{"compound": "monoclinic NaLiTiCrSe₄", "space_group": "P2", "system": "m/n superlattice, m = 2, n = 2", "method": "DFT (r2SCAN)", "mean distance from Na to its 6 nearest neighbours [Å]": 2.873, "mean distance from Li to its 6 nearest neighbours [Å]": 2.827}
{"compound": "monoclinic Na₂TiCrSe₄", "space_group": "P2/m", "method": "DFT (r2SCAN)", "mean distance from Na to its 6 nearest neighbours [Å]": 2.951}